First-principles data

According to HSE06, Cd substituting for Al in W2MoAl (P42/mmc) (1 in 8) has a ΔE_sub of 2.62 eV.